Simulation summary

Task: estimate the r²SCAN result for Au migration by the vacancy mechanism in NiAl (space group Pm-3m) (on Ni's site, paired with a vacancy of Ni, rich limits set by the pure elements or spontaneous vacancies, ignoring other compounds) (remark: this method missed its lab check; an upper bound; diffusion in real samples may be far faster).
Answer: activation energy for diffusion including vacancy formation in the nickel-rich limit 3.73 eV and activation energy for diffusion including vacancy formation in the aluminum-rich limit 2.67 eV

Task: estimate the GGA-PBEsol result for the Mo vacancy on bcc Mo(310) (in a larger cell of 156 sites, ideal cut) (remark: the same calculation in r2SCAN missed its lab check on pure metals' adatoms).
Answer: migration energy barrier in the [001] direction 1.74 eV and migration barrier across [001] 2.12 eV

Q: What does r²SCAN give for C (space group Fd-3m) ((111)[11-2] shear at a constant hydrostatic pressure of 8 GPa, other stress components relaxed, stress and strain relative to the hydrostatic state)?
A: The shear-induced dilatation at 34.1% shear strain is 2.3 %.

Task: estimate the ωB97M-V//ωB97X-D3(BJ) result for the gas-phase dissociative electron attachment e⁻ + InMe(OH2) → In(OH2) + CH3⁻ (remark: not checked against measurements).
Answer: thermodynamic threshold (T = 0 K) 2.28 eV

Task: estimate the RPBE result for a Si dangling bond (backed by two Si and one O) near the interface of SiO2 on Si(001) (model 3) (0.7 Å into the Si from interface 2, total charge 0, reaction: Si• + HF → Si-F + H) (remark: one path at one site in one model; the released atom ends up bonded, not free; not checked against measurements).
Answer: ΔE_rxn -0.81 eV

Q: What does LAK on r²SCAN geometries give for an H atom (neighbours Zn at 1.81 Å (which has 4 O), In at 2.05 Å (5 O); nearest O at 2.29 and 2.46 Å) with the most spin in its sphere at interstitial H (charge 0; as H on metal; nearest metals Zn at 1.8 Å, In at 2.0 Å, Zn at 2.8 Å, Zn at 2.9 Å and Zn at 3.0 Å) in amorphous indium zinc oxide with an atomic In:Zn ratio of 1:5 (remark: a learned potential made the glass; the structure isn't a minimum in HSE06; this form is never the stable one in HSE06)?
A: The s-channel spin population in the atom's projector augmented-wave sphere is 0.217 electrons.

Task: estimate the harmonic transition-state theory on optB88-vdW//rev-vdW-DF2 result for the reaction CH3N(CH)CH2CH(CH3)O* → CH3N(C)CH2CH(CH3)O* + H* on Ni(111) (remark: the same calculation in rev-vdW-DF2 missed its lab check on barriers).
Answer: log10 of the rate constant of the forward reaction in s⁻¹ at 200 °C 12.5, log10 of the rate constant of the forward reaction in s⁻¹ at 300 °C 12.6, log10 of the rate constant of the forward reaction in s⁻¹ at 400 °C 12.7 and log10 of the reverse rate coefficient in s⁻¹ per surface site at 300 °C, for unit coverages of the reacting species 5.5

Q: What does transition-state theory on r²SCAN+rVV10 give for the reaction N-H* + WF6 → N-WF5* + HF at a full inhibitor layer of acetylacetone (enol) (bound by Hacac + NH2* → C5H7O2* + NH3; 3.4 per nm²) on a-Si3N4 with 4.3 NH2/nm² and 4.3 NH/nm² (surface cell area 1.16 nm², p = 10 Pa) (remark: not checked against measurements; a structure isn't fully relaxed; from a constrained structure, not a true saddle; its edge-sharing tetrahedra may be unusually reactive; one patch of a glass that a learned potential made; the slab has a lower form; with estimated vibrations)?
A: The log10 of the pre-exponential factor for the reaction from the adsorbed state in s⁻¹ at 400 °C is 12.7 and the log k (base 10, k in s⁻¹) for the surface reaction from the adsorbed state at 400 °C is -14.2.